Cs3TaO8 (I-42m, no. 121) / DFT (PBEsol) / static dielectric constant 9.4
Zr2HfO6 (P-3m1, no. 164), 2.5 GPa / DFT (PBE) / electron effective mass 0.90 m_0
Zr3Cu4Ga2 (P-62m, no. 189) / DFT (PBEsol) / calculated bandgap 0.00 eV
iron monosilicide (FeSi) (Fm-3m, no. 225) / DFT (PBEsol) (remark: not the ground state) / average volume per atom 12.5 Å^3/atom
galena (lead(II) sulfide) (Fm-3m, no. 225), biaxially strained by +0.5% in the (001) plane / DFT (PBE) / strain energy E_s 0.554 meV atom⁻¹ / average in-plane normal stress (+ tensile, − compressive) 0.665 GPa
BTO (BaTiO3) (Amm2, no. 38) / DFT (PBEsol) / calculated minimum vertical band gap 2.482 eV; vs expt.: BaTiO3 (tetragonal, P4mm): smallest direct gap = 3.05 eV (single crystal, 298 K, from k^2 extrapolation, optical absorption edge)
Ba3HfSn2O9 (P4/mmm, no. 123) / DFT (PBE) / average volume per atom 14.6 Å^3/atom
InGaSbAs (P3m1, no. 156) / PET-MAD-S 1.6 (machine-learned potential) (remark: without LO-TO splitting) / highest optical phonon frequency at Γ 238 1/cm
Pb2SnTiO6 (Pmm2, no. 25) / DFT (PBE) (remark: without LO-TO splitting) / highest optical phonon frequency at Γ 701 1/cm
Cs3ScI6 (Fm-3m, no. 225) / SevenNet-0 (machine-learned potential) / ΔE_f -1.56 eV per atom
Y3AlN4 (Cm, no. 8) / MS2 / calculated minimum vertical band gap 1.958 eV
InGaAlN3 (P3m1, no. 156) / PET-OMat-S (machine-learned potential) / G_VRH 82.27 GPa / E_VRH 208.8 GPa / c11 264.3 GPa / c12 93.11 GPa / c13 82.64 GPa / c33 314.2 GPa
PrBiS2Cl2 (P4mm, no. 99) / HSE06 hybrid DFT / maximum spin magnetic moment on a single atom 1.905 Bohr magnetons
gallium(III) telluride (Ga2Te3), freestanding sheet / PBE+D4 / ΔE_f -0.11 eV per atom
PtPdSi2 (Pmn21, no. 31), [100] axis strained uniaxially by +1.2% / r2SCAN meta-GGA / DOS within ~0.2 eV of E_F 0.210 states/eV per atom
InSbSe2Te (R3m, no. 160), biaxially strained by +1% in the (0001) plane / MACE-MPA-0+D3(BJ) (machine-learned potential) / strain energy E_s 1.066 meV atom⁻¹ / average in-plane normal stress (+ tensile, − compressive) 0.614 GPa